Simulation summary

r2SCAN meta-GGA run on SnCu4Pt3 (space group P-1) finished: unit-cell edge length a = 3.903 angstrom, cell length b = 4.670 angstrom, unit-cell parameter c = 7.143 angstrom, crystallographic density D_x = 14.08 g cm⁻³, average nearest-neighbour interatomic distance = 2.636 angstrom, average distance between Sn and its 12 nearest neighbours = 2.737 angstrom
DFT-LDA run on PdCuTa10 (space group P-1) finished: density of states within about 0.4 eV of the Fermi energy = 0.837 states/eV per atom
TASK run on IrMgRbCl6(11-20) slab (space group P312), 9.4 Å slab finished: ionization potential (IP) = 6.5 eV
r2SCAN meta-GGA run on Ni4PtMn3 (space group C2/m) finished: average volume per atom = 13 Å3/atom
DFT (PBEsol) run on YTlSeTe (space group P-6m2) finished: frequency of the lowest Γ-point optical mode (negative values denote imaginary frequencies) = 35.77 cm⁻¹
DFT (PBEsol) run on TlAuSb (space group Pna2_1) finished: E_form = -0.1 eV per atom
r2SCAN meta-GGA run on Mn5Li7O12 (space group P2/m), Cr substitutional on Mn (site 1 of 3), 1 in every 10 substituted (remark: doubtful) finished: substitution energy = -1.1 eV
rev-vdW-DF2 run on SnScSr, slab model of the (100) surface, ~7 Å thick, indexed on the ordered crystal's axes, outermost Sc replaced by Mn finished: calculated bandgap energy = 0.0 eV